Computed values

hybrid DFT (HSE06) run on Co-Cu-Al compound CoCuAl3 (R3m), point defect Pb_Al (next to 3 Co), 1 in 21 finished: DOS within ~0.4 eV of E_F = 0.293 states/eV per atom, spin polarization near the Fermi level = -13.33 %, net spin magnetisation per cell = 11.88 Bohr magnetons, maximum atom-resolved spin moment = 1.845 Bohr magnetons
DFT (LDA) run on Mg-Sc-Zn compound Mg3ScZn8 (P3m1) finished: DOS within ~0.4 eV of E_F = 0.368 states/eV per atom
DFT (r2SCAN) run on zirconium titanium antimonide ZrTi6Sb6 (P6/mmm), point defect Hf_Ti, 1 in 12 finished: DOS within ~0.4 eV of E_F = 0.524 states/eV per atom
HSE12s run on Nb-Al compound Nb8Al (Fmmm), neutral point defect Nb_Al, 36-atom cell finished: DOS within ~0.4 eV of E_F = 0.960 states/eV per atom
optB86b-vdW run on Mg14InGa (P4/mmm), neutral N interstitial, 64-atom cell (remark: doubtful) finished: DOS within ~0.4 eV of E_F = 0.380 states/eV per atom
DFT-PBEsol run on zirconium oxide Zr3O (R-3c), point defect Sn_Zr, 1 in 24 finished: DOS within ~0.4 eV of E_F = 0.641 states/eV per atom
DFT (LDA) run on hafnium platinum selenide HfPt4Se10 (P-3m1) finished: DOS within ~0.4 eV of E_F = 0.239 states/eV per atom
hybrid DFT (HSE06) run on Ge2 S3 Sb1 (P-1), neutral point defect V_S (next to 1 Ge and 2 Sb), 36-atom cell finished: DOS within ~0.4 eV of E_F = 0.158 states/eV per atom
HLE17 run on As3 Cu2 O1 U2 (P4/nmm) finished: DOS within ~0.4 eV of E_F = 0.517 states/eV per atom, spin polarization near the Fermi level = 68.65 %, maximum atom-resolved spin moment = 2.711 Bohr magnetons
SCAN+rVV10 run on Ta2B (I4/mcm) finished: DOS within ~0.4 eV of E_F = 0.417 states/eV per atom
DFT (LDA) run on potassium trifluoroargentate(II) (Pm-3m) finished: DOS within ~0.4 eV of E_F = 0.245 states/eV per atom
DFT (LDA) run on B2 P1 Ta5 (Fmmm), point defect Co_Ta (4-fold site), 1 in 20 finished: DOS within ~0.4 eV of E_F = 0.319 states/eV per atom, spin polarization near the Fermi level = -3.50 %, net spin magnetisation per cell = 0.369 Bohr magnetons, maximum atom-resolved spin moment = 0.308 Bohr magnetons
DFT-PBEsol run on vanadium rhodium carbide V2RhC (P63/mmc), neutral point defect Vac_V, 32-atom cell finished: DOS within ~0.4 eV of E_F = 0.790 states/eV per atom
optPBE-vdW run on Pt-Ag-Cu compound Pt3AgCu8 (Pmmm) finished: DOS within ~0.4 eV of E_F = 0.430 states/eV per atom
optB88-vdW run on Cu-Al compound Cu2Al3 (P-3m1) finished: DOS within ~0.4 eV of E_F = 0.276 states/eV per atom
GFN1-xTB (tight binding) run on Mo3 Nb1 S1 Se7 (P3m1), neutral point defect Cu_i, 36-atom cell (remark: doubtful: it relaxed to a cell whose proportions differ from the given one's by over 8%) finished: DOS within ~0.4 eV of E_F = 0.381 states/eV per atom